DFT results

r2SCAN+rVV10 predicts that a neutral Al atom on C's site in clean diamond(001)-2×1 (slab model with a 1.01 nm² lateral cell) (remark: a structure isn't fully relaxed; includes a rearrangement of the surface; the dopant has lost some of that site's bonds) has a mean Al–host bond length with Al one atomic layer below the topmost layer of 2.01 Å.